{"compound": "Ba5GeBr4", "space_group": "I4/m", "method": "r2SCAN", "volume [Å³ per atom]": 38}
{"compound": "Y3ZrPd12", "space_group": "P4/mmm", "method": "r2SCAN", "volume [Å³ per atom]": 17}
{"compound": "LaPaTe4", "space_group": "R-3m", "method": "r2SCANh", "volume [Å³ per atom]": 35}
{"compound": "Na3MoO4", "space_group": "Pmn21", "method": "r2SCAN+U", "volume [Å³ per atom]": 15}